Calculated properties

tetragonal Ba₆P₃Sb (I4̄2d), carriers: electrons; HSE06 with spin-orbit coupling where it matters, at 300 K; conduction-band DOS effective mass from HSE06 0.44 m0